K4CdBr6 in R-3c, no. 167, n-type carriers | r2SCAN + spin-orbit coupling | Seebeck coefficient α for a doping density of 1e+18/cm³ at room temperature -394 μV/K | Seebeck coefficient α for a doping density of 1e+19/cm³ at room temperature -205 μV/K | Seebeck coefficient α for a doping density of 1e+20/cm³ at room temperature -65 μV/K
Lu3Al5O12 in Ia-3d, no. 230 | r²SCAN | ω_max 886 cm-1 | DOS-weighted average phonon frequency ω_av 431 cm-1 | Debye temperature from the first moment of the phonon density of states 827 K | widest gap in the phonon density of states 41 cm-1 | zero-point energy (ZPE) 80.2 meV atom⁻¹ | c_v at 298 K 0.407 J g⁻¹ K⁻¹
Ba3GaO4F in I4/mcm, no. 140 | r²SCAN | average on-site harmonic force constant for barium 106 N/m | average on-site harmonic force constant for gallium 352 N/m | average on-site harmonic force constant for oxygen 137 N/m | average on-site harmonic force constant for fluorine 64 N/m
Zn2AlAsO6 in C2/c, at 300 K | r²SCAN | median mean free path of heat-carrying phonons 120 nm | median group velocity v_g of the heat carriers 3.8 km s⁻¹ | median relaxation time of heat-carrying phonons 23 ps
Sc4RuPd3 in P4/mmm | r²SCAN | free-carrier plasma frequency 5.5 eV | root mean square electron velocity on the Fermi surface 0.66 ×10⁶ m/s | logarithmic average phonon frequency ω_log 13 meV | root-mean-square phonon energy ħω_2 weighted by electron–phonon coupling 17 meV | λ⟨ω²⟩ 65 meV² | phonon energy at which the cumulative electron-phonon coupling λ(ω) reaches half its total 11 meV
Au7P10I in P-31m, no. 162, positive charge carriers (holes) | r2SCAN + spin-orbit coupling (remark: The undoped crystal's own electrons and holes change the coefficient by 10 μV/K or more up to 10¹⁸ per cm³ at 600 K and up to 10¹⁹ at 900 K, and the second set's often at heavier doping and lower temperature too. Those values, of which some even have their sign reversed, hang on the gap, and on giving electrons and holes the same relaxation time. r2SCAN usually makes a gap too narrow. HSE06 gives these bands a gap of 0.83 eV) | Seebeck coefficient α for a doping density of 1e+18/cm³ at 600 K 410 μV/K | Seebeck coefficient α for a doping density of 1e+19/cm³ at 600 K 476 μV/K | Seebeck coefficient α for a doping density of 1e+20/cm³ at 600 K 282 μV/K | Seebeck coefficient α for a doping density of 1e+21/cm³ at 600 K 86 μV/K
CsCrP2S7 in C2 | r2SCAN and HSE06 | maximum polar-mode LO frequency ω_LO 622 cm-1
RbAlAs2O7 in P-1, no. 2, n-type carriers | HSE06 + spin-orbit coupling | Seebeck coefficient α for a doping density of 1e+18/cm³ at 900 K -542 μV/K | Seebeck coefficient α for a doping density of 1e+19/cm³ at 900 K -346 μV/K | Seebeck coefficient α for a doping density of 1e+20/cm³ at 900 K -163 μV/K
Ag2ZnSiTe4 in I-42m | HSE06 + spin-orbit coupling | S (undoped, τ ∝ 1/DOS, 600 K) -542 μV/K | S (undoped, τ ∝ 1/DOS, 900 K) -362 μV/K
SrCaMo2O8 in I-4m2, no. 119, positive charge carriers (holes) | r2SCAN + spin-orbit coupling (remark: The holes are so heavy that they may hop rather than move in bands, which the calculation assumes) | Seebeck coefficient α for a doping density of 1e+18/cm³ at 900 K 910 μV/K | Seebeck coefficient α for a doping density of 1e+19/cm³ at 900 K 711 μV/K | Seebeck coefficient α for a doping density of 1e+20/cm³ at 900 K 513 μV/K | Seebeck coefficient α for a doping density of 1e+21/cm³ at 900 K 314 μV/K
Cu2ZnSiSe4 in Pmn21 | r²SCAN | average static dielectric constant 10.1 | mean polar phonon frequency 29 meV | average phonon energy ⟨ħω⟩ 21 meV
Sr2RhRuO8 in P1, no. 1 | r2SCAN and HSE06 (remark: signs depend on the cell's orientation) | piezo constant e11 0.26 C m⁻² | piezo constant e12 -0.47 C m⁻² | piezo constant e13 0.14 C m⁻² | piezo constant e14 -0.30 C m⁻² | piezo constant e15 -0.13 C m⁻² | piezo constant e16 -0.01 C m⁻²